Calculated properties

| crystal | symmetry | method | result |
|---|---|---|---|
| monoclinic In2GaAlSb4 | Cm | GGA-PBE | mean separation ⟨d⟩ between gallium and its 4 closest neighbors 2.711 Å; mean separation ⟨d⟩ between indium and its 4 closest neighbors 2.856 Å |
| monoclinic In3Al2GaSb6 | C2 | GGA-PBEsol | mean separation ⟨d⟩ between gallium and its 4 closest neighbors 2.671 Å; mean separation ⟨d⟩ between aluminum and its 4 closest neighbors 2.688 Å |
| In5GaBAlP8 | Pm | GGA-PBEsol | mean separation ⟨d⟩ between gallium and its 4 closest neighbors 2.395 Å; mean separation ⟨d⟩ between boron and its 4 closest neighbors 2.134 Å |
| InAlGa2As3Sb | Cm | r²SCAN | mean separation ⟨d⟩ between gallium and its 4 closest neighbors 2.531 Å; mean separation ⟨d⟩ between aluminum and its 4 closest neighbors 2.522 Å |
| monoclinic ScGa3Al2N6 | Cm | r²SCAN | mean separation ⟨d⟩ between gallium and its 4 closest neighbors 1.960 Å |
| Al3GaPAs2Sb | Cm | GGA-PBEsol | mean separation ⟨d⟩ between gallium and its 4 closest neighbors 2.468 Å; mean separation ⟨d⟩ between aluminum and its 4 closest neighbors 2.492 Å |
| monoclinic Tl6Al2Ga4S3Se9 | Cm | PBE+D3(BJ) | mean separation ⟨d⟩ between gallium and its 4 closest neighbors 2.563 Å; mean separation ⟨d⟩ between aluminum and its 4 closest neighbors 2.502 Å |
| monoclinic Al2Ga6PAs7 | Cm | GGA-PBE | mean separation ⟨d⟩ between gallium and its 4 closest neighbors 2.475 Å; mean separation ⟨d⟩ between aluminum and its 4 closest neighbors 2.473 Å |
| monoclinic InGaAl3P2As3 | Cm | GGA-PBE | mean separation ⟨d⟩ between gallium and its 4 closest neighbors 2.466 Å; mean separation ⟨d⟩ between indium and its 4 closest neighbors 2.589 Å |
| monoclinic InGa5Al2As8 | Pm | GGA-PBEsol | mean separation ⟨d⟩ between gallium and its 4 closest neighbors 2.465 Å; mean separation ⟨d⟩ between indium and its 4 closest neighbors 2.584 Å |
| AlGa5PAs2Sb3 | Pm | GGA-PBE | mean separation ⟨d⟩ between gallium and its 4 closest neighbors 2.569 Å; mean separation ⟨d⟩ between aluminum and its 4 closest neighbors 2.622 Å |
| monoclinic In2GaAlN4 | Cm | LDA | mean separation ⟨d⟩ between gallium and its 4 closest neighbors 1.962 Å; mean separation ⟨d⟩ between indium and its 4 closest neighbors 2.116 Å |
| monoclinic ordered In0.625Ga0.375Te | C2 | r²SCAN | mean separation ⟨d⟩ between gallium and its 4 closest neighbors 2.829 Å |
| monoclinic Be2AlGa3O8 | Pm | GGA-PBE | mean separation ⟨d⟩ between gallium and its 4 closest neighbors 1.855 Å; mean separation ⟨d⟩ between aluminum and its 4 closest neighbors 1.793 Å |
| monoclinic In5Al2GaP3Sb5 | Pm | r²SCAN | mean separation ⟨d⟩ between gallium and its 4 closest neighbors 2.585 Å; mean separation ⟨d⟩ between aluminum and its 4 closest neighbors 2.596 Å |
| monoclinic InAl4GaN6 | Cm | GGA-PBEsol | mean separation ⟨d⟩ between gallium and its 4 closest neighbors 1.977 Å; mean separation ⟨d⟩ between aluminum and its 4 closest neighbors 1.903 Å |